{"formula": "tetragonal ytterbium orthovanadate", "sg": "I41/amd, #141", "case": "(100) surface, 7.0 Å thick layer", "xc": "LDA", "remark": "doubtful", "WF [eV]": 7.36}
{"formula": "tetragonal Pt4Sn", "sg": "I4/m, #87", "case": "(101) surface, 10.2 Å thick layer", "xc": "vdW-DF2", "WF [eV]": 4.94}
{"formula": "AsSe2", "case": "neutral As vacancy (VAs) in a sheet, 30-atom supercell", "xc": "r2SCAN+D3(BJ)-ATM", "WF [eV]": 5.38}
{"formula": "tetragonal CaAuAl", "sg": "P4/nmm, #129", "case": "(100) surface, 6.4 Å thick layer", "xc": "r2SCAN+SOC", "WF [eV]": 3.37}
{"formula": "trigonal NaLiTa2S4", "sg": "P-3m1, #164", "case": "(10-10) surface, 11.6 Å thick layer", "xc": "PBEsol", "remark": "doubtful", "WF [eV]": 4.31}
{"formula": "BaPtAuBi2", "case": "(100)-oriented film, thickness ≈ 10 Å, indices referred to the ordered cell, P substituted for the outermost Bi", "xc": "r²SCAN", "WF [eV]": 3.67}
{"formula": "tetragonal Ru2CuAl3", "sg": "P4/mmm, #123", "case": "(110) surface, 8.6 Å thick layer", "xc": "HSE06", "WF [eV]": 4.75}
{"formula": "tetragonal Ni2CuIn", "sg": "I4/mmm, #139", "case": "(100) surface, 5.8 Å thick layer", "xc": "r²SCAN", "WF [eV]": 4.47}